First-principles data

tetragonal (P42/nmc) HfO₂ with uncompensated O vacancies on 3.12% of the O sites, no applied stress or strain, modeled with a Hf₃₂O₆₂ cell / DFT-HSE06 (remark: the same calculation in r2SCAN+rVV10 missed its lab check; functionals disagree widely) / εr^S (static, mean): 74.1 / minimum principal value of the static relative permittivity tensor at fixed strain: 17.6 / intermediate principal clamped static permittivity ε^S: 98.2 / ε_max^S (static, largest principal value): 106.6
CoAl (Pm-3m), free-standing 1.27 nm diameter [100] nanowire, 32 atoms per repeat, as Al16Co16 / RPBE on rescaled PBEsol geometries / max. site magnetic moment: 1.44 μ_B / lowest site magnetic moment (largest moment taken as positive): -0.21 μ_B / summed site magnetic moments Σm_i per 32-atom cell: 5.58 μ_B
aqueous-phase [Mg(C₂H₃O₂)(H₂O)₅]+, octahedral, singlet, ligand bound by 1 carboxyl O; ligand, in any protonation state: acetate / B3LYP-D4/C-PCM with no outer waters / highest normal-mode frequency (harmonic): 3842 cm⁻¹
Si(111), with one Cl on each top Si atom, after replacing 5.2 Cl per nm² by F, reaction Cl(surface) + 1/2 F2(g) → F(surface) + 1/2 Cl2(g), 1.15 nm² cell / r²SCAN+rVV10 (remark: this method missed its lab check on metals) / mean ΔE_rxn from zero up to this coverage: -2.03 eV
a-TiO₂ slab with 4.1 surface OH per nm², reaction [C5H6N]* + Ru(tmm)(CO)3 → [C5H6N]Ru(tmm)(CO)2* + CO (Ru(tmm)(CO)3 = tricarbonyl(trimethylenemethane)ruthenium) at a full inhibitor layer of pyridine (bound by pyridine + H* → C5H6N*; 1.4 per nm²), at a gas pressure of 10 Pa, in a 1.46 nm² simulation cell / transition-state theory on HSE06-D3(BJ)//r²SCAN+rVV10 (remark: not checked against measurements; a product has no bond to the surface, and might desorb; from a constrained structure, not a true saddle; one patch of a glass that a learned potential made; other bonds change too; the reference layer relaxed to a lower form; with estimated vibrations) / log10 of the net rate per site in s⁻¹ at 150 °C, ignoring competing reactions: -22.4 / log10 of the net rate per site in s⁻¹ at 250 °C, ignoring competing reactions: -18.2 / log10 of the net rate per site in s⁻¹ at 350 °C, ignoring competing reactions: -15.3
gas-phase dissociation AlF3(PMe3) → AlF2(PMe3) + F / r²SCAN-D4//ωB97X-D3(BJ) (remark: not checked against measurements) / dissociation energy at 0 K: 6.93 eV
decomposition of adsorbed CCH₂CH₂CCCH₂CHC to adsorbed CCH₂CH₂C and adsorbed CCH₂CHC on the Ir(211) surface / optB88-vdW//rev-vdW-DF2 (remark: not checked against measurements) / ΔrE for separately adsorbed species: -0.28 eV
interstitial hydrogen in amorphous indium gallium zinc oxide (In:Ga:Zn = 1:3:2), N = 168 atoms, sample 4 / HISS + transition-state theory with r²SCAN prefactors (remark: a learned potential made the glass; the activation energy is too high, to judge by measurements; the highest saddle's energy is only estimated) / activation energy of the defect's diffusivity at charge +1, 100 to 400 °C: 1.29 eV / common logarithm of the pre-exponential diffusion constant D₀ in cm² s⁻¹, charge state +1, 100 to 400 °C: -1.5
Cl-atom loss on electron ionization of gaseous AsCl₂(SH) (products: AsCl(SH)⁺ + Cl + 2 e⁻) / PBE0-D3(BJ)//ωB97X-D3(BJ) (remark: not checked against measurements) / thermodynamic threshold energy at 0 K: 11.13 eV
Cl at the bcc Mo Σ5 (310)[001] symmetric tilt GB, one solute per 0.78 nm² of boundary area / RPBE (remark: only its sign in r2SCAN was checked against measurements) / Rice-Wang change in work of separation per solute atom, solute at its most stable site on either fracture surface (negative if embrittling): -4.72 eV
a-InGaZnO₄, Ga atom (bonded to 4 O at 1.80 to 1.90 Å), melt-quench model no. 8, without defects / HSE06 on r²SCAN geometries (remark: such values missed their lab check; a learned potential made the glass) / ⁷¹Ga NMR quadrupolar coupling parameter C_Q: 23.6 MHz
amorphous indium gallium oxide with an atomic In:Ga ratio of 3:1, In atom (bonded to 6 O at 2.10 to 2.24 Å), melt-quench model no. 3, without defects / HSE06 on r²SCAN geometries (remark: such values missed their lab check, which had only other elements; a learned potential made the glass; the sign means little, as η is near 1) / C_Q(¹¹⁵In): 128 MHz
Ag (Fm-3m), jump of one solute Nb atom into a neighboring Ag vacancy, 2.9 Å jump with fractional vector 0, 0.5, 0.5 / RPBE + a wind-force scattering model (remark: the same calculation in r2SCAN missed its lab check; not relaxed in its magnetic state) / wind effective valence times resistivity, K, with the current parallel to the atomic jump (negative sign for a wind force along the electron flow): -805 micro-ohm cm
an isolated pair of neutral Na and Mo atoms, lowest electronic state found, relative to the separate atoms / scalar-relativistic PBE0 (remark: not checked against measurements) / interatomic potential at 0.5 Å: 934.5 eV / interatomic potential at 0.6 Å: 514.2 eV / interatomic potential at 0.7 Å: 299.6 eV / interatomic potential at 0.8 Å: 187.6 eV / interatomic potential at 0.9 Å: 124.6 eV / interatomic potential at 1 Å: 84.57 eV
dissociative electron attachment to gas-phase GeOBr yielding GeBr⁻ + O / B2GP-PLYP-D3(BJ)//ωB97X-D3(BJ) (remark: not checked against measurements) / thermodynamic threshold energy at 0 K: 2.61 eV
gaseous GeCl3(NiPr2)⁺, doublet, cation of: trichloro(diisopropylamino)germane / ωB97X-D3(BJ) / center–ligand internuclear distance R(Ge–Cl): 2.092 Å / Ge–N separation: 1.928 Å / narrowest Cl–Ge–Cl angle: 112 ° / maximum Cl-Ge-Cl angle: 114 ° / minimum Cl-Ge-N angle: 102 ° / maximum Cl-Ge-N angle: 114 °
bimolecular gas-phase addition step Si₂H₆ + MoO₂F₂ → MoO(SiH₃O)(SiH₃)F₂ / transition-state theory with Eckart tunneling on ωB97M-V//ωB97X-D3(BJ) (remark: not checked against measurements; may be far slower at low pressure) / decadic logarithm of the fraction of reactive collisions in the infinite-pressure limit at 100 °C: -21.4 / decadic logarithm of the fraction of reactive collisions in the infinite-pressure limit at 200 °C: -18.0 / decadic logarithm of the fraction of reactive collisions in the infinite-pressure limit at 300 °C: -15.8 / decadic logarithm of the fraction of reactive collisions in the infinite-pressure limit at 400 °C: -14.2
TiO₂:Ga,Mo (rutile, 2 Ga_Ti + 1 Mo_Ti in 8 f.u.), most stable arrangement identified, unstressed, Imm2 (No. 44), ideal rutile frame with a ≤ b, mechanically clamped monodomain at 0 K / DFT (LDA) (remark: the same calculation in r2SCAN+rVV10 missed its lab check; the cell is polar, so this may be a frozen ferroelectric's response; undoped rutile TiO2 comes out much too soft) / differential permittivity along b averaged over fields from −1 to +1 MV/cm: 79.3 / b-axis induced polarization at E = 1 MV/cm (stiffer bias polarity): 6.82 μC/cm2 / ESD at 1 MV/cm along b (stiffer bias polarity): 3.22 J/cm³ / ΔPb from 0 to 1 MV/cm (E ∥ b, softer sense): 7.05 μC/cm2 / stored energy density at 1 MV/cm along the b axis for the softer field polarity: 3.37 J/cm³
isolated slab with 6 metal-atom layers built from bulk non-polar Pbcn HfO₂ in the (001) orientation, 2 adsorbed H₂O per face per 28 Å² surface unit cell, indices based on a 4.9 × 5.7 × 5.2 Å unit cell / one-shot HSE06 on r²SCAN+rVV10 orbitals and geometries (remark: not checked against measurements; sensitive to the arrangement of H) / IP − IP_bare (each from the bulk valence band edge and averaged over both faces): -0.57 eV
AuTlSb (Pna21), r2SCAN structure, axes c < a < b / r²SCAN + SOC + Boltzmann transport with a constant relaxation time (remark: the same calculation in r2SCAN missed its lab check on Hall coefficients for a constant mean free path; without dispersion, so weakly bound layers or chains may lie too far apart; so anisotropic that a polycrystal's value can lie far from the mean) / low-field ordinary Hall constant at 295 K for a field applied along the a direction (positive if hole-like): 32.2 ×10⁻¹⁰ m³/C / 295 K ordinary Hall coeff. (low field, B along b, − for electrons, + for holes): 22.1 ×10⁻¹⁰ m³/C / ordinary Hall coefficient R0 in the low-field limit (T = 295 K, H ∥ c, negative for electrons): 30.5 ×10⁻¹⁰ m³/C / orientation-averaged normal Hall coefficient at 295 K (low field, negative for n-type conduction): 28.3 ×10⁻¹⁰ m³/C
amorphous SiO2 with 4.1 OH per nm², reaction O-H* + MoO2Cl2 → O-MoO2Cl* + HCl at a full inhibitor layer of dichlorodimethylsilane (bound by SiMe2Cl2 + H* → SiC2H6Cl* + HCl; 2.8 per nm²), 1.45 nm² cell, gas at 10 Pa / transition-state theory on optB88-vdW//r²SCAN+rVV10 (remark: not checked against measurements; one patch of a glass that a learned potential made; the slab has a lower form; with estimated vibrations) / log10 of the net rate per site in s⁻¹ at 250 °C, ignoring competing reactions: -4.2 / log10 of the net rate per site in s⁻¹ at 400 °C, ignoring competing reactions: -3.4 / log10 of the net rate per site in s⁻¹ at 550 °C, ignoring competing reactions: -2.9
one Na atom on suspended monolayer 1H-MoS₂ where the two S atoms of one column are both exchanged for O / r²SCAN+rVV10 (remark: this method missed its lab check) / maximum binding energy over all sites, relative to the free atom (positive = bound): 1.93 eV / ETS − E_free atom for penetration through the sheet: 5.29 eV / adsorption energy at the most stable site relative to bulk Na, negative if more stable than the bulk: -0.79 eV / E_f of the penetration transition state (μ_Na = bulk Na): 6.43 eV / most favorable site energy, adatom on the perfect sheet as reference: -0.43 eV / relative energy of the pass-through transition state (zero: adatom on pristine sheet): 6.79 eV
alpha-Al₂O₃ (R3̄c, #167), Si at the O position (SiO), 1×10²⁰ cm⁻³ defects in the +4 charge state, Si displaced on relaxation into an interstitial–vacancy-like pair, without phonon–carrier scattering / HSE06 (partly with r²SCAN force constants) + T-matrix and Boltzmann transport (remark: the same calculation in r2SCAN missed its lab check on dopants that give free carriers) / mean inverse phonon lifetime at 2 THz from the defect mass difference alone: 0.015 ns⁻¹ / mean inverse phonon lifetime at 3 THz from the defect mass difference alone: 0.078 ns⁻¹ / mean inverse phonon lifetime at 4 THz from the defect mass difference alone: 0.27 ns⁻¹ / mean inverse phonon lifetime at 6 THz from the defect mass difference alone: 1.9 ns⁻¹ / mean inverse phonon lifetime at 8 THz from the defect mass difference alone: 6.1 ns⁻¹ / mean inverse phonon lifetime at 12 THz from the defect mass difference alone: 22 ns⁻¹
Ru(0001) (clean surface), C atom (bonded to H, O and 2 C) of intact adsorbed iPrOH, coverage 0.99 × 10¹⁴ cm⁻² / PBEsol ΔSCF on r²SCAN+rVV10 geometries / Fermi-referenced C 1s XPS binding energy calibrated to a single measured peak: 286.19 eV
free pair of neutral sodium and barium atoms, lowest state found, φ defined by V(r) = (Z_1Z_2e²/4πε_0r)φ(r) / scalar-relativistic r²SCAN (remark: not checked against measurements) / φ(r = 1.8 Å): 0.00166 / φ(r = 2 Å): 0.00100 / φ(r = 2.2 Å): 0.000624 / φ(r = 2.4 Å): 0.000391 / φ(r = 2.6 Å): 0.000235 / φ(r = 2.8 Å): 0.000126
reaction Al(iPr-amd)* → Al* + iPr-amd* on Co(0001), iPr-amd: N,N'-diisopropylacetamidinate / rev-vdW-DF2 (remark: this method puts whole depositions too far uphill) / ΔrE for separately adsorbed species: 1.08 eV
interstitial hydrogen impurity just beneath the (100) face of copper, 1.7 H/nm², most stable site at depth ≤ 2.15 Å / rev-vdW-DF2 / maximum host-atom displacement Δr_max: 0.11 Å / elastic strain energy stored in the host lattice: 0.07 eV
OH adsorbed on the clean InP(110) surface, coverage 0.68 × 10¹⁴ cm⁻², molecular state / r²SCAN+rVV10 / total Bader charge summed over the adsorbate atoms, net of nuclear charge: -0.69 e / vacuum energy level shift on adsorption: -0.02 eV / modulus of the adsorbate's Hirshfeld-projected spin magnetic moment: 0.00 μ_B
gas-phase reaction Al(N(CH3)2)2(MeCp) → AlH(N(CH3)2)(MeCp) + CH3NCH2 / ωB97M-V//PBE0-D3(BJ) (remark: this method missed its lab check on main-group barriers) / single-step activation enthalpy at 298 K: 179.4 kJ/mol
solid Hf(C6H6NO)2(NMe2)2 (C6H6NO has SMILES Cc1cccc([O-])n1), molecular crystal, space group P-1, 2 formula units per primitive cell, hypothetical packing copied from the Ti analogue / rev-vdW-DF2 / density ρ: 1.801 g cm⁻³
cubic rocksalt (B1) AlN with calcium and tantalum substituting 33.3% and 16.7% of the cations, respectively, stress-free, Al₂₄Ca₁₆Ta₈N₄₈ SQS supercell, one configuration / DFT (LDA) (remark: the same calculation in HSE06 missed its lab check) / computed electronic band gap (counting any defect levels): 1.31 eV
W(110) (clean surface), surface W atom (bonded to 10 W, and to N of the adsorbate; 0.1 Å above the adsorbate-free surface's top heavy atom; one of 2 alike) beside intact adsorbed N2, coverage 0.88 × 10¹⁴ cm⁻² / PBEsol ΔSCF on r²SCAN+rVV10 geometries (remark: its lab check passed, but had no case like this) / Fermi-referenced W 4f7/2 XPS binding energy calibrated to a single measured peak: 31.47 eV / W 4f7/2 binding energy shift relative to the substrate peak: 0.07 eV